DFT results

compound; system; theory; remark; stretched Co-O bond length in the TS geometry (bond breaking) [Å]; transition-state imaginary-mode wavenumber with immobile slab atoms, sign dropped [1/cm]; net adsorbate charge at the transition state from Bader analysis [e]; zero-point vibrational energy correction to the forward reaction barrier [eV]
reaction Co(acac)3* → Co(acac)2* + acac* on Si-terminated CoSi2(111) precovered with 5.4 Cl per nm²; 1.49 nm² cell, acac: acetylacetonate; rev-vdW-DF2; "the barrier may be far too high, as the path may not begin at the reactant's lowest pose; a lower path may have been missed; DFT didn't follow the whole path"; 1.91; 44; -0.04; -0.01